First-principles data

| compound | system | theory | remark | d_min(C-Ru) at the C solute [Å] | C solute charge from Bader analysis [e] | atomic volume of the C solute (Voronoi) [Å^3] |
|---|---|---|---|---|---|---|
| Si-terminated CoSi₂(111)/Ru(0001) coincidence interface containing interstitial C | most stable site, one solute atom per 0.86 nm², matched at 7:13 surface cells, rotated by 5.2°, Ru strained by 2% and 2% | r²SCAN | an idealized interface, with no sites tried inside the Ru | 1.96 | -0.89 | 8.4 |